1. tetragonal AgAu2TlTiS4 [P-42m, no. 111]: DFT (PBEsol) (remark: doubtful: the cell and its end members may not have kept one structure) formation energy referenced to the P-43m phases of Ag3TlTiS4 and Au3TlTiS4 0.259 meV/atom